DFT results

When the etch step (*Si)3Si(OH) + HF(g) → (*Si)3SiF + H2O(g) (HF replacing OH) on Si(111), with one OH on each top Si atom (1.15 nm² surface cell) is calculated with rev-vdW-DF2//r²SCAN+rVV10 (remark: not checked against measurements), the adsorption energy before reaction (negative if bound) is -0.76 eV, the E_rxn, isolated reactants to isolated products is -0.30 eV, the energy of reaction from the isolated reactants to the adsorbed products, without desorption is -0.56 eV and the product desorption energy is 0.26 eV.